Simulation summary

Formula; Symmetry; System; Theory; Remark; Formation energy above that of the most favorable Fe site, at the Co-rich extreme where the formation energy of a native defect falls to zero [eV]; Formation energy above that of the most favorable Fe site, at the Si-rich extreme where the formation energy of a native defect falls to zero [eV]; Defect formation energy relative to the lowest-energy Fe site, with chemical potentials halfway between their extremes [eV]
cobalt silicide (CoSi2); Fm-3m; Fe_i; RPBE; not checked against measurements; 0.00; 0.32; 0.00